crystal, symmetry, system, method, result
RuFe2, Fmmm, -, PBE, average volume per atom 13 Å³ per atom
AlNO4 (100) surface, P21, d_slab = 7.8 Å, LDA, IP 8.3 eV
GeSiN2O, P21, -, PBEsol, "a-axis lattice constant 5.372 Å; lattice constant b 4.987 Å; c 5.389 Å; mass density 3.728 g/cm^3; average nearest-neighbour interatomic distance 1.699 Å; ∠(a, c) of the conventional cell 116.7 degrees"
Na6SbBi, P-6m2, "neutral Na vacancy (next to 1 Bi, 7 Na and 3 Sb), 24-atom cell", PBEsol, average outward relaxation of the first-neighbor shell around the defect -0.112 Å; largest displacement magnitude among host-lattice atoms 0.312 Å
TaNbP2, Pc, "(010) surface, 4.7 Å film", PET-MAD-S 1.6 (machine-learned potential), E_surf 2.1 J m-2
CuW (100) surface, P4/nmm, d_slab = 7.9 Å, PET-OMat-S (machine-learned potential), E_surf 2.5 J m-2
Sn2Hf2SeS7, P1, -, PBEsol, E_f -0.9 eV per atom
Pt2GeSi (100) surface, Pmma, d_slab = 7.4 Å, PBEsol, density of states within about 0.2 eV of the Fermi energy 0.273 states/eV per atom